{"formula": "GaAlO3", "sg": "R3c", "xc": "PBEsol", "mh* (harmonic average over directions) [m_0]": 1.481}
{"formula": "InScSe3", "sg": "P63/mmc", "xc": "PBE", "mass per unit volume [g/cc]": 4.821, "mean nearest-neighbour (NN) spacing [Å]": 2.683, "length of lattice vector a [Å]": 4.369, "unit-cell edge length c [Å]": 16.53, "average first-shell bond length around the Se site [Å]": 2.757}
{"formula": "AlCu", "sg": "Pm-3m", "xc": "PBEsol", "remark": "doubtful: it includes the strain energy of another functional's geometry", "total energy with respect to the C2/m structure [meV/atom]": 67.90}
{"formula": "Sn2CuO3", "sg": "Cmm2", "xc": "rSCAN", "DOS within ~0.4 eV of EF [states/eV per atom]": 0.239}
{"formula": "MgSnN2", "sg": "I-42d", "xc": "GLLB-SC", "mh* (harmonic average over directions) [m_0]": 0.554}
{"formula": "D03 Fe3Ga", "sg": "Fm-3m", "xc": "PBEsol", "magnetic moment [μB per atom]": 1.5}
{"formula": "Ta2V3Si", "sg": "P63/mmc", "case": "+3% biaxial strain in the (0001) plane", "xc": "r2SCAN", "mean atomic volume [Å^3/atom]": 15}
{"formula": "rutile SnO2", "sg": "P42/mnm", "observed": "electron mass 0.3 m_e (density-of-states)", "xc": "PBE", "electron effective mass [m_0]": 0.16}
{"formula": "ordered Mg0.5Zn0.5O", "sg": "P3m1", "case": "+3% biaxial strain in the (0001) plane", "xc": "revPBE", "mean atomic volume [Å^3/atom]": 13}
{"formula": "YPd3", "sg": "Pm-3m", "case": "on the lattice of YAl3", "xc": "PET-OMat-S (machine-learned potential)", "bulk modulus K [GPa]": 75}
{"formula": "Zn2SnO4", "sg": "Pbam", "xc": "PBEsol", "mean atomic volume [Å^3/atom]": 12}
{"formula": "Mg14InSb", "sg": "P-6m2", "xc": "MACE-MPA-0 (machine-learned potential)", "remark": "without LO-TO splitting", "highest optical phonon frequency at Γ [cm-1]": 218}